DFT results

Crystal, Space group, Case, Method, Remark, "Distance from the Zn atom to its nearest neighbour, P (charge +1) [Å]"
zinc-blende GaP, F-43m, interstitial Zn, DFT (r2SCAN), this charge state isn't settled, 2.39